DFT results

scission of SiCl2CH2CHCH2* into SiClCH2CHCH2* and Cl* on Si-terminated MnP-type RhSi(011) (cell axes ordered b < a < c) / RPBE//rev-vdW-DF2 (remark: no saddle, as the path falls straight to the products) / ΔE_max of the proposed path vs. adsorbed reactant: 0.06 eV
gas-phase reaction Ti(N(CH3)2)4 → Ti(CH3NCH2)(N(CH3)2)2 + HN(CH3)2 / RPBE//PBE0-D3(BJ) (remark: not checked against measurements) / ΔrH(298 K): 155.3 kJ mol⁻¹
Al-doped antipolar orthorhombic Pbca ZrO2 with 6.25% Al on the cation sites and 1.56% charge-compensating O vacancies on the O sites, epitaxial constraint: polar phase (111), biaxial strain +1%, orientation of lowest energy for this phase, 1 SQS, Zr30Al2O63 / DFT (r2SCAN) (remark: not checked against measurements) / shortest lattice parameter of the pseudocubic cell: 5.080 Å / intermediate pseudocubic lattice constant: 5.106 Å / longest pseudocubic lattice constant: 5.271 Å
amorphous Ga-Zn-O with Ga:Zn = 1:1, Ga atom (bonded to 4 O; 3.41 Å from the defect) at an O vacancy holding two H (charge 0; as two H on metals; the missing O was bonded to 2 Ga and 2 Zn; nearest metals Ga at 1.9 Å, Zn at 2.3 Å, Zn at 2.7 Å, Zn at 3.0 Å and Ga at 3.0 Å) / LAK on r2SCAN geometries (remark: such values missed their lab check; a learned potential made the glass) / ⁷¹Ga quadrupolar coupling constant C_Q: 19.3 MHz
chlorinated monoclinic HfO2(-111), with 9.2 Cl per nm², reaction Hf(py)* + 4 Cl* → Hf vacancy + HfCl4(py)(g) (py = pyridine) at a top Hf atom (originally bonded to 4 O and 3 Cl), 1.31 nm² cell / rev-vdW-DF2//r2SCAN+rVV10 (remark: not checked against measurements; includes the strain of a crowded layer; may include a rearrangement of the surface) / energy required for desorption of the etch product: 1.81 eV
an O vacancy with added S near the interface of amorphous Al2O3 on amorphous InGaZnO4, 2.0 Å into the amorphous Al2O3 from interface 1 / TASK (remark: one site in one model; the same calculation in HSE06 missed its lab check) / (+2/0) charge transition level above the a-InGaZnO4 VBM: 1.14 eV
reaction SiI2N(C(CH3)(NCH3))(CH3)* → SiIN(C(CH3)(NCH3))(CH3)* + I* on Sc/Si-terminated ScSi(010) (axes c < a < b) / harmonic transition-state theory on optB88-vdW//rev-vdW-DF2 (remark: the same calculation in rev-vdW-DF2 missed its lab check on barriers; the program warned about an electronic state; the saddle is mainly another motion than the bond's breaking) / log10(kf/s⁻¹) at 200 °C: 12.2 / log10(kf/s⁻¹) at 300 °C: 12.2 / log10(kf/s⁻¹) at 400 °C: 12.3 / log₁₀(k_−1/s⁻¹), reverse step, per site with θ = 1 for each reacting adsorbate, T = 300 °C: -3.3
a-InGaZnO4 model prepared by cooling at 3 K/ps, 24 Zn atoms, quenched sample no. 1, free of defects / DFT (r2SCAN) (remark: such values missed their lab check; a learned potential made the glass) / average magnitude of the ⁶⁷Zn quadrupole coupling constant C_Q over all Zn atoms: 21.0 MHz / average magnitude of C_Q(⁶⁷Zn) for the 18 Zn atoms bonded to 4 O: 21.9 MHz / average magnitude of C_Q(⁶⁷Zn) for the 6 Zn atoms bonded to 5 O: 18.3 MHz
a-InGaZnO (In:Ga:Zn = 2:1:3), metal atom (of those within 4 Å) whose 1s level changes most at an O vacancy (charge +2) / r2SCAN ΔSCF (remark: not checked against measurements; a learned potential made the glass; some sites include a lasting rearrangement of the glass) / site-to-site variation (1σ) in the Zn 2p core-level shift across the 4 sites where the atom in question is Zn: 0.43 eV
lone Ru adatom at a B step of Ru(0001) whose edge carries Cu in every third site, the step having a triangular microfacet / transition-state theory on RPBE with PBEsol's prefactor (remark: the same calculation in r2SCAN+rVV10 missed its lab check on barriers; functionals disagree on its spin; the added element's arrangement is assumed) / intralayer hop rate per path on the terrace, 25 °C: 1.1 s⁻¹ / intralayer hop rate per path on the terrace, 100 °C: 350 s⁻¹ / intralayer hop rate per path on the terrace, 250 °C: 260000 s⁻¹ / intralayer hop rate per path on the terrace, 400 °C: 9.9e+06 s⁻¹
4H-carborundum, defect pair of the O interstitial and Ga replacing Si, 4H polytype, charge +1, Cs symmetry, atom: the defect's O, with 1 C, 1 Si and 1 Ga as neighbours / DFT (r2SCAN) / Einstein wavenumber ν̃_E in the stiffest direction with the remaining atoms held fixed: 967 1/cm / second-highest vibrational wavenumber from the single-atom partial Hessian (all other atoms frozen): 520 1/cm / lowest principal Einstein frequency of the atom with the rest of the lattice held fixed: 269 1/cm
gaseous AlC7H18NO, the monomer of Al2(dmap)2(Me)4, from the crystal with space group P21/c, 4 formula units per primitive cell, hypothetical packing copied from the In analogue, an ordered model of a disordered crystal / rev-vdW-DF2 / electric dipole moment: 4.96 D